First-principles data

Sr7Mn4O12 (space group P21/c)
functional: r2SCAN+U and HSE06
strongest infrared line wavenumber: 490 cm^-1
intensity of the strongest infrared line: 1721 km/mol
total integrated IR intensity: 14258 km/mol
highest polar longitudinal optical phonon frequency: 702 cm^-1